crystal; symmetry; case; functional; remark; result
ordered Hf₀.₅Zr₀.₅O₂; Pc; substitutional Ge impurity at the Hf site, polar orthorhombic phase, Hf and Zr in alternate (001) planes, charge -2, atom: O with 2 Zr at 2.06 to 2.18 Å, 1 Hf at 2.07 Å and 1 Ge at 2.66 Å, 2.7 Å from the defect; PBEsol ΔSCF on r²SCAN geometries; such values missed their lab check; "core-level O 1s binding-energy shift (relative to the same site in the perfect crystal) -0.93 eV; core-level O 1s binding-energy shift (relative to the mean over O's sites in the perfect crystal) -0.70 eV"
amorphous In-Ga-Zn-O (In:Ga:Zn = 1:1:2); -; "O atom (of a hydroxyl; neighbours In at 2.12 Å (which has 5 O), In at 2.17 Å (5 O); H at 0.981 Å; 0.98 Å from the defect) at interstitial H (charge -1; as a hydroxyl; nearest metals In at 2.5 Å, In at 2.6 Å, In at 2.8 Å, Zn at 2.8 Å and Ga at 3.0 Å)"; HSE06 ΔSCF on r²SCAN geometries; "a learned potential made the glass; metals trap two of the electrons, and in HSE06 such forms are almost never as stable as charge +1; includes a lasting rearrangement of the glass; without the cell's charged background, about 0.2 eV higher per unit of positive charge"; core-level O 1s binding-energy shift (relative to its element's mean in the defect-free film) 1.03 eV
clean NiAl(110) surface; -; O atom (bonded to C and Si) of intact adsorbed Si(OEt)4, θ = 1.08 nm⁻²; PBEsol ΔSCF on r²SCAN+rVV10 geometries; "not checked against measurements; partly dissociated, with a bond stretched by over 18%; the hole is probably overscreened in this small cell"; core-level O 1s binding-energy shift (relative to O bonded to C and Si in gaseous Si(OEt)4, after adding the adsorbate-free surface's work function) -0.60 eV
amorphous In-Ga-Zn-O (In:Ga:Zn = 3:1:1); -; O atom (neighbours Ga at 1.87 Å (which has 4 O), Zn at 1.92 Å (4 O), In at 2.10 Å (5 O), Zn at 2.31 Å (4 O)), pristine structure from quench run 3; HSE06 ΔSCF on r²SCAN geometries; "not checked against measurements; a learned potential made the glass"; core-level O 1s binding-energy shift (relative to its element's mean in the defect-free film) 0.66 eV
clean AlN(101̄0) surface; -; "O atom (in ClMoO2; bonded to Mo) of the adsorbed product of the step MoO2Cl2 → MoO2Cl* + Cl*, θ = 1.08 nm⁻²"; PBEsol ΔSCF on r²SCAN+rVV10 geometries; "not checked against measurements; the product may have lower forms"; core-level O 1s binding-energy shift (relative to O bonded to Mo in gaseous MoO2Cl2) -2.73 eV
o-phase HfO₂(100) on an amorphous SiO₂ layer; -; "O atom (bonded to 2 Si at 1.58 to 1.82 Å with an angle of 89°; 2.4 Å from the defect's centre; 2.3 Å into the amorphous SiO2 from the interface) at interstitial O (charge -2; 4.1 Å into the amorphous SiO2 from the interface) in a stack"; r²SCAN ΔSCF on HSE06 geometries; "atoms' shifts narrowly missed their lab check; one small model of the interface; atoms move off their sites; includes this model's interface dipole; not converged with the cell's size"; core-level O 1s binding-energy shift (relative to the mean line inside the orthorhombic HfO2 without the defect) -1.18 eV
Si2N2O on Si(001); -; "O atom (bonded to 2 Si at 1.63 to 1.65 Å with an angle of 110°; 3.6 Å into the amorphous Si2N2O from the interface) in a stack"; r²SCAN ΔSCF on HSE06 geometries; "atoms' shifts narrowly missed their lab check; one small model of the interface"; core-level O 1s binding-energy shift (relative to the mean line inside the amorphous Si2N2O) -0.12 eV
amorphous In-Ga oxide (In:Ga = 1:1); -; "O atom (neighbours Ga at 1.90 Å (which has 5 O), In at 2.10 Å (6 O), In at 2.13 Å (5 O), Ga at 2.24 Å (5 O); 3.43 Å from the defect) at an O vacancy holding one H (charge +1; as H on metal; the missing O was bonded to 1 In and 2 Ga; nearest metals Ga at 1.8 Å, In at 2.0 Å, Ga at 2.7 Å, Ga at 3.0 Å and In at 3.2 Å)"; HSE06 ΔSCF on r²SCAN geometries; "not checked against measurements; a learned potential made the glass; without the cell's charged background, about 0.2 eV higher per unit of positive charge"; core-level O 1s binding-energy shift (relative to its element's mean in the defect-free film) -0.05 eV
HfO₂ on (001) silicon; -; "O atom (bonded to 3 Hf at 1.99 to 2.23 Å; 6.1 Å into the amorphous HfO2 from the interface) in a stack"; PBEsol ΔSCF on HSE06 geometries; "atoms' shifts narrowly missed their lab check; one small model of the interface"; "core-level O 1s binding-energy shift (relative to the mean line inside the amorphous HfO2) 0.21 eV; initial-state part of the O 1s shift (relative to the mean line inside the amorphous HfO2) 0.19 eV; final-state (screening) part of the O 1s shift (relative to the mean line inside the amorphous HfO2) 0.02 eV"
a-InGaZnO₄ (cooling rate 270 K/ps); -; "O atom (of a hydroxyl; neighbours Zn at 1.99 Å (which has 4 O), In at 2.17 Å (6 O), In at 2.45 Å (6 O); H at 1.006 Å; 1.01 Å from the defect) at interstitial H (charge -1; as a hydroxyl; nearest metals Ga at 2.5 Å, Zn at 2.6 Å, Zn at 2.7 Å, In at 2.7 Å and Zn at 2.8 Å)"; HSE06 ΔSCF on r²SCAN geometries; "a learned potential made the glass; it may ionize in a larger cell; metals trap two of the electrons, and in HSE06 such forms are almost never as stable as charge +1; includes a lasting rearrangement of the glass; without the cell's charged background, about 0.2 eV higher per unit of positive charge"; core-level O 1s binding-energy shift (relative to its element's mean in the defect-free film) 0.39 eV
α-quartz silicon(IV) oxide; -; Sn-B pair (Sn_{Si}–B_{Si}), charge -1, atom: O with 1 B at 1.48 Å and 1 Sn at 1.89 Å, 1.5 Å from the defect; PBEsol ΔSCF on r²SCAN geometries; such values missed their lab check; core-level O 1s binding-energy shift (relative to the perfect crystal) -2.32 eV
amorphous Al2O3 on β-Ga2O3(-201); -; "O atom (bonded to 3 Al at 1.78 to 1.93 Å; 2.3 Å from the defect's centre; 4.6 Å into the amorphous Al2O3 from the interface) at an O vacancy (charge 0; 5.4 Å into the amorphous Al2O3 from the interface) in a stack"; r²SCAN ΔSCF on HSE06 geometries; "atoms' shifts narrowly missed their lab check; one small model of the interface; the glass has partly ordered"; core-level O 1s binding-energy shift (relative to the same atom without the defect) -0.52 eV